Simulation summary

Formula	Symmetry	System	Theory	Remark	Substitution energy [eV]
monoclinic SnSi2Ge3	Cm, monoclinic	substitutional C on the Ge site (C_Ge) (next to 2 Si and 2 Sn), +2.4% (001) epitaxial strain, dopant fraction 1/15	DFT (PBEsol)	doubtful: it includes the strain energy of another functional's geometry	2.0